DFT results

TaHfVN3 in P-6, no. 174; DFT (r2SCAN); e-ph resistivity at 300 K (I ∥ ab) 60.69 μΩ-cm; phonon-limited resistivity along the c axis at 300 K 42.85 μΩ-cm; total EPC strength λ 0.502; electron MFP at 300 K 4.473 nm
LiCaRuGa3 in R3m, no. 160, -1.5% equibiaxial strain in (0001); OFR2; average DOS within approximately ±0.2 eV of the Fermi level 0.596 states/eV per atom
InCu2PSe4 in I-42m, no. 121; DFT (r2SCAN); min. optical phonon freq. at Γ (imag. as negative) 37.42 cm-1
ZnSnSeO6 in P312, no. 149; DFT-PBEsol; electron band mass 0.21 m0
Cd2Mn2SeTe3 in P3m1; hybrid DFT (HSE06) (remark: not the ground state); magnetic moment per atom 1.25 Bohr magnetons per atom
K3RbGe2As4 in Cm, no. 8; AM05; calculated band-gap energy 0.90 eV
Mg3CdTe2S2 in Cmm2, no. 35; vdW-DF3-opt2; average volume per atom 28.3 Å3/atom
MgZn2Se2Te in Cm, no. 8; DFT-PBEsol; formation enthalpy -0.73 eV per atom
LiNbSeO6 in R3, no. 146, at the lattice parameters of LiNbTeO6; DD-RSH-CAM; calculated band-gap energy 3.31 eV
ZnCd2O3 in Cmc2_1, no. 36; DFT (r2SCAN); average distance from Cd to its 4 nearest neighbors 2.203 Å
ScZnRhO4 in Imma, +1.5% biaxial strain in the (100) plane, other dimensions held; DFT (r2SCAN); calculated direct gap Eg,dir 1.082 eV
CaZrN2 in R-3m, no. 166, at 1.5 gigapascals; DFT-PBEsol (remark: without LO-TO splitting); maximum zone-center phonon frequency (no LO-TO splitting) 609 cm-1
NaInTe2 in I-42d, no. 122; PET-OMat-S (machine-learned potential) (remark: without LO-TO splitting); maximum zone-center phonon frequency (no LO-TO splitting) 159 cm-1
Ni2AuSn in Cmcm, no. 63; hybrid DFT (HSE06); average DOS within approximately ±0.2 eV of the Fermi level 0.366 states/eV per atom
Y2PdAuAl4 in Amm2, no. 38; DFT-PBEsol; min. optical phonon freq. at Γ (imag. as negative) 94.05 cm-1; total EPC strength λ 0.238; electron MFP at 300 K 12.61 nm
CaCuTeF in P4/nmm, no. 129; DFT-PBEsol; formation enthalpy -1.87 eV per atom
BaSrAg4 in Immm; hybrid DFT (HSE06); min. optical phonon freq. at Γ (imag. as negative) 14.49 cm-1
Ba2V2Se2OF2 in I4/mmm, no. 139, -0.75% [100] uniaxial strain; SevenNet-0 (machine-learned potential) (remark: not the ground state); min. optical phonon freq. at Γ (imag. as negative) -201.5 cm-1
CdPbO3 in R-3, no. 148; SevenNet-0 (machine-learned potential); shear modulus (VRH average) 33.82 GPa; aggregate Young's modulus Y (VRH) 91.83 GPa; elastic constant C11 185.9 GPa; elastic constant C12 106.1 GPa; elastic constant C13 72.15 GPa; elastic constant C33 127.2 GPa
AlAgCu4 in F-43m, no. 216; DFT (LDA); calculated band-gap energy 0.00 eV
strontium carbonate (SrCO3) in R3m, no. 160, (11-20) biaxial strain, ε∥ = -2.25%, ε⊥ = 0; DFT-PBEsol; strain energy Es 6.334 meV/atom; mean in-plane normal stress in the tension-positive convention -3.447 GPa
Nb4N3 in R-3m, no. 166; hybrid DFT (HSE06); calculated band-gap energy 0.00 eV; vs experiment: NbN0.75 (alloy): band gap 0 eV (metallic, no gap)
In5GaP4Sb2 in C222, no. 21, +0.5% [010] uniaxial strain; hybrid DFT (HSE06); calculated direct gap Eg,dir 0.652 eV; strain energy Es 0.127 meV/atom; longitudinal stress in uniaxial tension (+) or compression (−) 0.294 GPa
Mn5Fe in P-62m, no. 189, shear strain of +3.38% between the [11-20] and [1-100] directions; DFT (r2SCAN); average DOS within approximately ±0.2 eV of the Fermi level 1.201 states/eV per atom; strain energy Es 4.547 meV/atom; shear stress component 3.877 GPa